{"formula": "TlCeBr4", "sg": "C2/c, no. 15", "xc": "r2SCAN+U shifted to the HSE06 gap", "long-wavelength refractive index": 1.80, "electronic dielectric constant": 3.23, "index of refraction at 589 nm": 1.83, "static electronic birefringence": 0.037, "birefringence at a wavelength of 589 nm": 0.040, "Abbe number": 36}
{"formula": "Mn2Ni3Ge", "sg": "R-3m, no. 166", "xc": "DFT-r2SCAN", "average Bader volume per Mn atom [Å³]": 11.9, "average Bader volume per Ni atom [Å³]": 12.4, "average Bader volume per Ge atom [Å³]": 14.1}
{"formula": "LaSbF8", "sg": "P21/m, no. 11", "xc": "r2SCAN shifted to the HSE06 gap", "long-wavelength refractive index": 1.48, "electronic dielectric constant": 2.20, "index of refraction at 589 nm": 1.49, "static electronic birefringence": 0.030, "birefringence at a wavelength of 589 nm": 0.031, "Abbe number": 78}
{"formula": "YbPd2Ge2", "sg": "I4/mmm", "xc": "DFT-r2SCAN", "Yb 5d PDOS per atom integrated over occupied states": 1.7, "normalized first moment of the occupied Yb 5d projected density of states about EF [eV]": -3.99, "Yb 4f PDOS per atom integrated over occupied states": 13.7, "normalized first moment of the occupied Yb 4f projected density of states about EF [eV]": -0.31, "Pd 4d PDOS per atom integrated over occupied states": 9.3, "normalized first moment of the occupied Pd 4d projected density of states about EF [eV]": -3.62}
{"formula": "La2YTe3", "sg": "Immm, no. 71", "xc": "r2SCAN+rVV10", "density of states at the Fermi level [per eV per atom]": 0.65}
{"formula": "Sc8CS3", "sg": "R-3m, no. 166", "xc": "DFT-r2SCAN", "formation energy per atom [eV/atom]": -1.2}
{"formula": "V11Al", "sg": "Immm, no. 71", "xc": "DFT-r2SCAN", "formation energy per atom [eV/atom]": -0.1}
{"formula": "MgInTiCl6", "sg": "Cc", "xc": "r2SCAN+U+rVV10", "average Bader volume per Mg atom [Å³]": 5.5, "average Bader volume per In atom [Å³]": 31.0, "average Bader volume per Ti atom [Å³]": 9.6, "average Bader volume per Cl atom [Å³]": 31.8}
{"formula": "RbLi6NbO6", "sg": "R-3m, no. 166", "xc": "DFT-r2SCAN", "E_above_hull [meV per atom]": 0.0, "cohesion energy [eV/atom]": 4.72, "calculated density [g/cc]": 3.69}
{"formula": "LiRaAgAs2", "sg": "I-4m2", "xc": "DFT-r2SCAN", "theoretical electronic band gap [eV]": 0.0}
{"formula": "Sc3SiTe2", "sg": "C2/m, no. 12", "xc": "DFT-r2SCAN", "real part of the dielectric function at 633 nm": 5.9, "imaginary relative permittivity (2nk) at 633 nm": 13}
{"formula": "double perovskite Sr2InSbO6", "xc": "DFT-r2SCAN", "magnitude of the In quadrupole coupling constant [MHz]": 16.2, "position of the highest-frequency peak in the indium NQR spectrum [MHz]": 2.69, "electric field gradient Vzz at Sb [×10²¹ V/m²]": 0.73, "Sb quadrupolar asymmetry parameter ηQ": 0.31, "magnitude of the Sb quadrupole coupling constant [MHz]": 9.64, "position of the highest-frequency peak in the antimony NQR spectrum [MHz]": 2.84}